amorphous In-Ga oxide (In:Ga = 1:5), Ga atom (bonded to 5 O; 2.48 Å from the defect) at an O vacancy (charge +2; the missing O was bonded to 3 Ga; nearest metals Ga at 1.8 Å, Ga at 2.0 Å, Ga at 2.3 Å, Ga at 2.5 Å and Ga at 3.2 Å)
functional: LAK on r²SCAN geometries
remark: such values missed their lab check; a learned potential made the glass; includes a lasting rearrangement of the glass
⁷¹Ga NMR quadrupolar coupling parameter C_Q: 22.6 MHz